Simulation summary

Ba2PtH2 (Pnma), no spin | r2SCAN meta-GGA | theoretical density: 6.43 g/cm^3 | E_coh: 3.52 eV/atom
MgIr2PtGe2 (Pnma) | r2SCAN meta-GGA | theoretical density: 13.08 g/cm^3 | signed distance to the hull of all other phases (positive above): 132 meV/atom | E_coh: 5.29 eV/atom | N(EF): 0.32 per eV per atom
ordered Ga0.125Al0.875Sb (P3m1, #156) | r2SCAN meta-GGA | theoretical density: 4.35 g/cm^3 | signed distance to the hull of all other phases (positive above): 9 meV/atom | E_coh: 3.28 eV/atom
La2OS2 (R-3m) | r²SCAN+rVV10 | theoretical density: 4.86 g/cm^3 | signed distance to the hull of all other phases (positive above): 131 meV/atom | E_coh: 6.37 eV/atom
ordered TiSn0.125Si1.875O6 (P1, #1) | r2SCAN meta-GGA | theoretical density: 3.29 g/cm^3 | signed distance to the hull of all other phases (positive above): 47 meV/atom | E_coh: 6.46 eV/atom
Cs3La6Sb3TeS5 (P31m) | r²SCAN+rVV10 | theoretical density: 5.04 g/cm^3 | E_coh: 4.89 eV/atom
Ge17Te2 (R-3m, #166) | r²SCAN+rVV10 | theoretical density: 5.45 g/cm^3 | signed distance to the hull of all other phases (positive above): 43 meV/atom | E_coh: 3.87 eV/atom
V2Si4O13 (C2, #5) | r²SCAN+U | theoretical density: 2.50 g/cm^3 | signed distance to the hull of all other phases (positive above): 58 meV/atom